Calculations on a neutral Te vacancy (site 1 of 9) in BiSb5Te9 in P3m1 (45-atom cell) with r2SCAN+D3(BJ) yield an average outward displacement of the defect's nearest neighbors of -0.143 Å and a maximum atomic displacement in the host lattice of 0.188 Å.
With DFT-PBEsol, we obtain for NaLiMnI3Br in P1 a net magnetization of 0.7 Bohr magnetons per atom.
With DFT-PBEsol, we obtain for the (101) surface of Ti3Nb2Ru5 in P4/mmm (12.0 Å film) an electronic density of states near the Fermi level (within about 0.2 eV) of 0.497 states/eV per atom.
With r2SCAN+SOC, we obtain for P substituting for As (5-fold site) in La2Pd4GeAs3 in C222 (1 in 9) (remark: doubtful: it includes the strain energy of another functional's geometry) an energy of substitution of -0.2 eV.
Calculations on a slab model of the (100) surface of CaPd4In2 intermetallic (about 12 Å thick (on the ordered crystal's own axes), with Ba for the outermost Ca) with DFT-HSE06 yield an electronic density of states near the Fermi level (within about 0.2 eV) of 0.287 states/eV per atom.
Calculations on the (100) surface plane of Mg2Pd5Al intermetallic in Pbam, no. 55 (8.1 Å film) with r2SCAN+SOC yield an electronic density of states near the Fermi level (within about 0.2 eV) of 0.344 states/eV per atom.
Calculations on the (101) surface plane of Co4CuAl5 intermetallic in P4/mmm, no. 123 (11.1 Å film) with HSE12s (remark: doubtful) yield an electron work function of 4.0 eV.
Calculations on NbPdGa intermetallic in I4mm, no. 107 with TM (remark: doubtful: it includes the strain energy of another functional's geometry) yield an enthalpy of formation of -0.5 eV per atom.
With r2SCAN+rVV10, we obtain for As2OS2 in P1, no. 1 a CBM effective mass of 0.31 m₀.
Calculations on neutral H_i in gold tin antimonide (AuSn2Sb) in R-3m, no. 166 (28-atom cell) with EV93 yield an electronic density of states near the Fermi level (within about 0.4 eV) of 0.420 states/eV per atom.
With HSE12, we obtain for the (11-20) surface plane of potassium scandium oxide (KScO2) in P63/mmc, no. 194 (8.0 Å film) (remark: doubtful: it includes the strain energy of another functional's geometry) a surface formation energy of 1.1 J/m^2.
Calculations on Se_S (next to 4 Sc) in scandium silver sulfide (Sc5AgS8) in I-4m2, no. 119 (1 in 16) with DFT-PBEsol yield an energy of substitution of 0.5 eV.